First-principles data

Formula & Symmetry & Case & Functional & Result & measured \\
\hline
PdFeSi$_{4}$ & R$\bar{3}$m & neutral Si vacancy defect (7-fold site), 24-atom cell, μ$_{i}$ = μ$_{i}$(pure element) & r2SCAN meta-GGA & ΔE$_{f}$ 1.35 eV & - \\
magnesium orthogermanate (Mg$_{2}$GeO$_{4}$) & I$\bar{4}$2d & - & r2SCAN meta-GGA & average electron effective mass 0.37 m₀ & - \\
PtNiGeSi & P4mm & - & PET-OMat-S (machine-learned potential) & volume 14.2 Å³/atom & - \\
CaPd$_{5}$Se & P4/mmm & In replacing Ca, 1 in every 4 substituted & DFT (PBEsol) & density of states within about 0.4 eV of the Fermi energy 0.360 states/eV per atom & - \\
HfZr & R-3m & - & DFT (PBEsol) & density of states within about 0.4 eV of the Fermi energy 1.405 states/eV per atom & - \\
ordered Ba$_{0.5}$Sr$_{0.5}$TiO$_{3}$ & Fm$\bar{3}$m & - & DFT (PBE) & mean clamped-ion dielectric constant 6.561; direction-averaged n(0) 2.561; refractive index difference n$_{e}$ − n$_{o}$ 0.000 & Ba0.5Sr0.5TiO3 (alloy, Pm-3m): electronic permittivity = 5.72 (298 K, square of refractive index, film deposited at 40% OMR, refractive index squared), refractive index = 1.97 (film, at 800 nm) \\
NbSi$_{5}$C$_{6}$ & P3m1 & B replacing C (site 3 of 6), 4.17% B substitution & GFN1-xTB (tight binding) & density of states within about 0.4 eV of the Fermi energy 0.287 states/eV per atom & - \\
(001)-oriented α-PbO2-type germania surface & Pbcn & 9.7 Å thick layer & r2SCAN+D3(BJ) & EA 5.16 eV & - \\